Calculated properties

ZrCl4 adsorbate on Si(111) with a complete Si–CH3 termination layer, non-dissociative adsorption, θ = 0.87 nm⁻²; r2SCAN+rVV10; shortest nonbonded distance from adsorbate Zr to surface C 3.78 Å; largest change in Zr-Cl bond length on adsorption 0.005 Å